DFT results

crystal & space group & system & theory & remark & conduction band minimum below the vacuum level [eV] \\
\hline
FeTeS & P21/c, No. 14 & (010) slab, d_slab = 5.9 Å & PBE & doubtful & 4.51 \\
CdI2-type MgI2 & P-3m1 & sheet, 3 layers & PBE+D3(BJ) & - & 2.73 \\
ordered Sc0.6Al0.4N & C2/m, No. 12 & (100) slab, d_slab = 17.6 Å & PBE & - & 2.86 \\
PbZnS2 & Cm & (010) surface, 3.7 Å film & PBEsol & - & 3.02 \\